1. Li<sub>2</sub>CsCl<sub>3</sub> in Cmcm, no. 63, Mn substituting for Li, on 1 of 8 sublattice sites: revPBE net magnetic moment of the simulation cell (spin only) 4 μ_B, maximum local spin moment 3.917 μ_B
2. NiP<sub>2</sub>O<sub>6</sub> (nickel(II) metaphosphate) in P-31m, no. 162, neutral H at an interstitial site, 27-site supercell: r2SCAN (remark: not the ground state) net magnetic moment of the simulation cell (spin only) 5 μ_B, maximum local spin moment 1.534 μ_B
3. MgCd<sub>2</sub>S<sub>3</sub> in P3m1, no. 156, neutral Mg vacancy defect, 24-site supercell: PBEsol+D3(BJ) (remark: doubtful: the moment doesn't fit the electron count, so bands are partly filled on this k-mesh) net magnetic moment of the simulation cell (spin only) 1.452 μ_B, maximum local spin moment 0.237 μ_B
4. chalcopyrite ZnGeP2 in I-42d, neutral Zn vacancy, 40-atom cell: PBEsol (remark: doubtful) net magnetic moment of the simulation cell (spin only) 0.000 μ_B
5. CrBO3 in R-3c, Cl substituting for O, 16.7% Cl: PBE net magnetic moment of the simulation cell (spin only) 7 μ_B, maximum local spin moment 3.584 μ_B
6. Zn<sub>5</sub>MgS<sub>4</sub>Te<sub>2</sub> in P3m1, no. 156, N substituting for S (site 1 of 4), 25% N doping: PBEsol+U (remark: doubtful: the moment doesn't fit the electron count, so bands are partly filled on this k-mesh) net magnetic moment of the simulation cell (spin only) 0.640 μ_B, maximum local spin moment 0.446 μ_B
7. Al<sub>3</sub>InZn<sub>2</sub>O<sub>8</sub> in Cm, no. 8, Li substituting for Zn (site 2 of 2), on 1 of 4 sublattice sites: PBE net magnetic moment of the simulation cell (spin only) 1 μ_B, maximum local spin moment 0.158 μ_B
8. K<sub>4</sub>Br<sub>3</sub>Cl in Im-3m, no. 229, S substituting for Br, on 1 of 12 sublattice sites: PBE+D3(BJ) net magnetic moment of the simulation cell (spin only) 1 μ_B, maximum local spin moment 0.788 μ_B
9. Ge<sub>5</sub>SiN<sub>8</sub> in I-4, no. 82, O substituting for N (next to 2 Ge and 1 Si), 6.25% O doping: PBE+D3 net magnetic moment of the simulation cell (spin only) 1 μ_B, maximum local spin moment 0.713 μ_B
10. NaFeO2 in C2/m, Co substituting for Fe, 1 in 8: PBEsol (remark: doubtful: the moment doesn't fit the electron count, so bands are partly filled on this k-mesh) net magnetic moment of the simulation cell (spin only) 4.558 μ_B, maximum local spin moment 3.715 μ_B
11. NaYS<sub>2</sub> (sodium yttrium sulfide) in R-3m, no. 166, neutral Na-on-Y antisite defect, 28-site supercell: LAK (remark: doubtful: the moment doesn't fit the electron count, so bands are partly filled on this k-mesh) net magnetic moment of the simulation cell (spin only) 1.63 μ_B, maximum local spin moment 0.121 μ_B
12. Sn<sub>2</sub>Si<sub>3</sub>GeN<sub>8</sub> in Pm, no. 6, Sb substituting for Sn (site 1 of 2), on 1 of 4 sublattice sites: PBEsol (remark: doubtful: the moment doesn't fit the electron count, so bands are partly filled on this k-mesh) net magnetic moment of the simulation cell (spin only) 0.875 μ_B, maximum local spin moment 0.175 μ_B
13. Al5P2As3 in R3m, Pb substituting for Al (site 3 of 5), 1 in 15: r²SCAN+D3(BJ) (remark: doubtful) net magnetic moment of the simulation cell (spin only) 0.250 μ_B, maximum local spin moment 0.027 μ_B
14. SnK<sub>2</sub>GeSb<sub>2</sub> in P3m1, no. 156, Bi substituting for Sn (site 1 of 2), on 1 of 8 sublattice sites: r²SCAN+D3(BJ) (remark: doubtful) net magnetic moment of the simulation cell (spin only) 0.352 μ_B, maximum local spin moment 0.034 μ_B
15. In<sub>3</sub>ScO<sub>6</sub> in R3, no. 146, Pb substituting for In (site 3 of 3), on 1 of 12 sublattice sites: PBE net magnetic moment of the simulation cell (spin only) 0.925 μ_B, maximum local spin moment 0.194 μ_B
16. MgAl2O4 in R3m, Sn substituting for Al (4-fold site), 1 in 8: PBEsol (remark: doubtful) net magnetic moment of the simulation cell (spin only) 0.440 μ_B, maximum local spin moment 0.130 μ_B
17. calcite calcium carbonate, neutral Li at an interstitial site, 40-site supercell: LDA net magnetic moment of the simulation cell (spin only) 1 μ_B, maximum local spin moment 0.275 μ_B
18. Na3OCl in Pm-3m, Se substituting for Cl, 1 in 8: mBJ net magnetic moment of the simulation cell (spin only) 1 μ_B, maximum local spin moment 0.118 μ_B
19. CsLaS2 in R-3m, neutral La vacancy, under +2% of biaxial strain in the (0001) plane (on the ordered crystal's own axes), 28-atom cell: PBEsol net magnetic moment of the simulation cell (spin only) 3 μ_B, maximum local spin moment 0.284 μ_B
20. WSeTe, In substituting for W in a sheet, on 1 of 12 sublattice sites: HSE06 (remark: doubtful) net magnetic moment of the simulation cell (spin only) 1 μ_B
21. Si<sub>2</sub>N<sub>2</sub>O (disilicon dinitride oxide) in Cmc2<sub>1</sub>, no. 36, B substituting for Si, on 1 of 12 sublattice sites: PBEsol net magnetic moment of the simulation cell (spin only) 0.990 μ_B, maximum local spin moment 0.174 μ_B
22. GaInSe<sub>2</sub>, Cd substituting for In in a sheet, on 1 of 9 sublattice sites: PBEsol (remark: doubtful) net magnetic moment of the simulation cell (spin only) 0.500 μ_B, maximum local spin moment 0.039 μ_B
23. YNbO<sub>4</sub> (yttrium orthoniobate) in P2/c, no. 13, Ca substituting for Y, on 1 of 4 sublattice sites: PBE net magnetic moment of the simulation cell (spin only) 0.944 μ_B, maximum local spin moment 0.063 μ_B
24. Cd<sub>2</sub>GeSiO<sub>6</sub> in R3, no. 146, Bi substituting for Si, on 1 of 4 sublattice sites: WC net magnetic moment of the simulation cell (spin only) 0.926 μ_B, maximum local spin moment 0.147 μ_B